compound, symmetry, system, theory, remark, result
AlPdPt2, Fmmm, "Sn on the Al site, 1 out of 8", DFT-r2SCAN, -, "unit cell dimension a 7.685 Å; unit cell dimension b 7.755 Å; lattice constant c 7.987 Å; ⟨dNN⟩ (dopant site, 12-fold coordination) 2.822 Å; ΔV_atom/V_atom 1.449 %"
I3InSn(110) slab, C2/m, 8.6-Å-thick slab, r2SCAN-L, -, calculated bandgap energy 2.35 eV
Ca6GaZn5, C2/m, -, TM, -, average DOS within approximately ±0.4 eV of the Fermi level 0.612 states/eV per atom
S3Zr2(11-20) slab, R-3, 6.1-Å-thick slab, DFT-HSE06, doubtful: it includes the strain energy of another functional's geometry, γ_surf 0.63 J/m^2
CaYAgCu, F-43m, "neutral Ca vacancy, 32-atom cell", HSE12, -, average DOS within approximately ±0.4 eV of the Fermi level 0.602 states/eV per atom
Ag6Pt7, R-3m, -, mBEEF, doubtful, average DOS within approximately ±0.4 eV of the Fermi level 0.457 states/eV per atom
CoGe4Ir(101) slab, P4/mmm, 13.3-Å-thick slab, DFT-HSE06, -, average DOS within approximately ±0.2 eV of the Fermi level 0.320 states/eV per atom
niobium gallium carbide MAX phase, -, "Mg on the Ga site, 1 out of 8", DFT-PBEsol, -, substitution energy E_sub 1.10 eV
HfZr2Ru3, P-3m1, "(10-10) surface, 11.8 Å film", DFT-HSE06, -, calculated bandgap energy 0.00 eV
Al5Fe, I4/mcm, "neutral vacant Fe site, calculated in a cell of 24 atoms", DFT-PBEsol, -, average DOS within approximately ±0.4 eV of the Fermi level 0.511 states/eV per atom
CaHfO5Si, C2/c, -, DD-r2SCANH, -, calculated largest Eg near the Fermi energy 8.334 eV; calculated HOMO-LUMO gap 8.334 eV
Br2S2Zr, C2/m, "isolated sheet, 2 ML", HSE06+D3, -, IP 6.78 eV
Cl5Cs2IrO(001) slab, Cmcm, 17.3-Å-thick slab, DFT-HSE06, -, highest spin magnetic moment among all atomic sites 0.874 μ_B
CaMnRuSi2(100) slab, I-4m2, 7.9-Å-thick slab, DFT-PBEsol, -, γ_surf 1.97 J/m^2
Co5Fe3SnTa3, Cm, -, MS-PBEl, -, average DOS within approximately ±0.4 eV of the Fermi level 0.849 states/eV per atom; spin polarisation near the Fermi level -27.31 %; highest spin magnetic moment among all atomic sites 2.108 μ_B
BiCu2La3O8, P4mm, "Cr on the Cu site (site 1 of 2), 1 out of 4", r2SCAN+rVV10, "doubtful: the average over energy may be far from the value at the Fermi level itself, and can even change the other way", average DOS within approximately ±0.4 eV of the Fermi level 0.151 states/eV per atom